{"compound": "Rb2NaSc3F12", "space_group": "R-3m", "method": "r2SCAN shifted to the HSE06 gap", "long-wavelength refractive index": 1.41, "optical permittivity ε_opt": 1.98, "index of refraction n for 589 nm light": 1.41, "long-wavelength birefringence": 0.039, "birefringence (λ = 589 nm)": 0.041, "Abbe number V_d": 77}
{"compound": "PbHgPuBr₆", "space_group": "P312", "method": "r2SCAN+rVV10 shifted to the HSE06 gap", "RI at 589 nm (polarization ⊥ c)": 1.87, "refractive index along the c axis at 589 nm": 1.79}
{"compound": "RbAgRuCl₆", "space_group": "C2", "method": "r2SCAN+rVV10", "avg. Bader charge (Rb) [e]": 0.89, "avg. Bader charge (Ag) [e]": 0.66, "avg. Bader charge (Ru) [e]": 1.41, "avg. Bader charge (Cl) [e]": -0.49}
{"compound": "V₃Co₂Ga₂", "space_group": "R3̄m", "method": "r2SCAN", "formation energy from the elements [eV atom⁻¹]": -0.21}